Mg6PtIn2 [P31m], Zn_Pt, sublattice concentration 1/6
functional: DFT-r2SCAN
lattice constant a: 8.037 Å
lattice constant c: 3.407 Å
mean distance from the doped site to its 11 nearest neighbours: 2.910 Å
change in volume per atom: 0.348 %

La4Sn3 [I-43d]
functional: DFT-r2SCAN
lattice constant a: 9.846 Å